{"formula": "CsCl-type MgPd", "case": "V_Pd (q = 0), supercell of 32 atoms", "xc": "r²SCAN", "mean radial displacement of the defect's first coordination shell (positive outward) [angstrom]": -0.034, "maximum host-atom displacement [angstrom]": 0.043}
{"formula": "NbW3S8", "sg": "Pmm2", "case": "As_S (site 3 of 4), sublattice concentration 1/16", "xc": "LDA", "remark": "doubtful: it includes the strain energy of another functional's geometry", "energy of substitution [eV]": 2.45}
{"formula": "bismuth oxyselenide", "sg": "I4/mmm", "case": "V_Se (q = 0), 25-atom simulation cell, with respect to the elemental phases", "xc": "SevenNet-0 (machine-learned potential)", "formation enthalpy [eV]": 1.58}
{"formula": "Na3PS2Se2", "sg": "P2_1", "xc": "revTPSS", "theoretical energy band gap [eV]": 1.66}
{"formula": "BeCo", "sg": "Pm-3m", "case": "neutral Co vacancy, 32-atom cell, Co-rich", "xc": "PBE", "formation enthalpy [eV]": 1.86}
{"formula": "Ti2ZrVGe2Si6", "sg": "C222", "xc": "PBEsol", "theoretical energy band gap [eV]": 0.00}
{"formula": "Ti3VC2N2", "sg": "R3m", "case": "S_C (next to 3 Ti and 3 V), S doping level: 25%", "xc": "revPBE", "electronic density of states near the Fermi level (within about 0.4 eV) [states/eV per atom]": 0.461}
{"formula": "Ga5AlP3As3", "sg": "P1", "case": "Al_P (q = 0) (site 3 of 3), supercell of 36 atoms", "xc": "PBEsol", "mean radial displacement of the defect's first coordination shell (positive outward) [angstrom]": 0.085, "maximum host-atom displacement [angstrom]": 0.134}
{"formula": "PtNi2Al3", "sg": "Cmmm", "xc": "LDA (VWN)", "theoretical energy band gap [eV]": 0.00}
{"formula": "wurtzite gallium arsenide(11-20)", "sg": "P6_3mc", "case": "4.1 Å thick film", "xc": "RPBE", "theoretical energy band gap [eV]": 1.92, "experiment": "bulk GaAs (ZnS type, F-43m): band gap 1.35 eV (298 K)"}
{"formula": "NaLiTi2O4", "sg": "C2/m", "case": "(010) surface, 7.3 Å film", "xc": "PBEsol", "surface energy [J/m2]": 1.36}
{"formula": "MgTiO3", "sg": "C2/m", "case": "(001) surface, 19.1 Å film", "xc": "SevenNet-l3i5+D3(BJ) (machine-learned potential)", "surface energy [J/m2]": 0.97}